Simulation summary

crystal & case & method & remark & ΔE_seg for the preferred segregation site, vs an interstitial site in bulk WSi₂ (<0 = bound) [eV] \\
\hline
H in an interstitial site of the (103) symmetric tilt grain boundary about [010] in C11b WSi₂ & 1 solute atom per 1.00 nm² & PBEsol & not checked against measurements & -0.13 \\